DFT results

Formula	Space group	Case	Method	Result
(100) BaZnIn3 surface	I4mm	7.1 Å thick layer	SCAN+rVV10	electron work function 3.69 eV
MoCoNi2	I4/mmm	neutral cobalt antisite on the nickel site (Co_Ni), 36 atoms/cell	r²SCAN+rVV10	electronic density of states near the Fermi level (within about 0.4 eV) 1.102 states/eV per atom
BiTe2	C2/m	sheet, 3 layers	r²SCAN+D3(BJ)	ionisation energy 4.62 eV
Cu2TiTe3	P2_1/m	nanosheet, 2L	r²SCAN+D3(BJ)	average nearest-neighbor distance ⟨dNN⟩ 2.588 angstrom; separation of the outermost nuclei along the surface normal 10.48 angstrom; average spacing between adjacent layers 6.800 angstrom